Simulation summary

We ran RPBE on B1 scandium(III) nitride and found that its G_Hill is 151.5 GPa, its Young's modulus (Voigt–Reuss–Hill average) is 359.5 GPa, its elastic stiffness c11 is 369.1 GPa, its elastic stiffness c12 is 101.7 GPa, its elastic stiffness c44 is 164.7 GPa and its Poisson's ratio (Voigt–Reuss–Hill average) is 0.186.
When AlInScN3 (space group C2/m) is calculated with PET-OMAD-S (machine-learned potential), the G_Hill is 120.0 GPa, the Young's modulus (Voigt–Reuss–Hill average) is 299.4 GPa, the ω_max(Γ) of the simulation cell is 659.9 cm-1, the energy difference ΔE with respect to the Imm2 ordered configuration is -10.99 meV atom⁻¹, the Poisson's ratio (Voigt–Reuss–Hill average) is 0.247 and the longitudinal wave speed cL in a polycrystal is 7.785 km/s.
When ScSb3Se3Te3 (space group R3m) is calculated with PET-OMat-S+D3(BJ) (machine-learned potential), the G_Hill is 21.64 GPa and the Young's modulus (Voigt–Reuss–Hill average) is 54.85 GPa.
We ran PET-OMAD-S (machine-learned potential) on TaHfSi (space group Ima2) and found that its G_Hill is 94.22 GPa, its Young's modulus (Voigt–Reuss–Hill average) is 236.5 GPa, its Poisson's ratio (Voigt–Reuss–Hill average) is 0.255, its longitudinal wave speed cL in a polycrystal is 4.750 km/s, its polycrystalline shear wave velocity is 2.725 km/s and its θD from the mean sound velocity is 351.1 K.